DFT results

With r²SCAN, we obtain for MgSnP2 (P21/c) a formation energy of -0.31 eV/atom. Calculations on Co4CuC4 (P-3m1) with r²SCAN yield a density of 7.27 g/cm³, an energy above competing phases of 504 meV/atom, a cohesive energy of 5.41 eV/atom and a states at Fermi level of 0.52 per eV per atom.